First-principles data

Calculations on Si in place of C close to the boundary between the SiO2 film and the 4H-SiC(1-100) substrate (at a depth of 0.7 Å in the 4H-SiC from interface 1, site bound to 4 Si) with HSE (remark: one site in one model; one charge is only metastable; includes a wider rearrangement of the stack; this method missed its lab check) yield a vertical level above valence band of 4H-SiC (charge +4 to +3) of 0.41 eV, a relaxation energy after the vertical transition (charge +4 to +3) of 0.79 eV and a mass-weighted displacement ΔQ between the charge states (+4/+3) of 2.3 amu^½ Å.
With HSE, we obtain for V_C near the Al2O3/4H-SiC(0001) interface (depth 5.9 Å in 4H-SiC from interface 2, C-face (000-1) 4H-SiC/Al2O3, 4-fold Si-coordinated site) (remark: one site in one model; a metastable level; this method missed its lab check; includes rebonding) a vertical level above valence band of 4H-SiC (charge 0 to -1) of 3.36 eV, a relaxation energy after the vertical transition (charge 0 to -1) of 0.51 eV, a vertical level above valence band of 4H-SiC (charge -1 to 0) of 2.11 eV, a relaxation energy after the vertical transition (charge -1 to 0) of 0.74 eV and a mass-weighted displacement ΔQ between the charge states (0/-1) of 2.2 amu^½ Å.